When a dilute Al solute in Hf3BN2 [Immm] is calculated with PBEsol, the solution energy of Al on the Hf site is 2.47 eV, the heat of solution of aluminum on the hafnium sublattice at the solubility limit is 3.21 eV and the change in supercell volume on replacing one hafnium atom with aluminum is -2.8 Å³.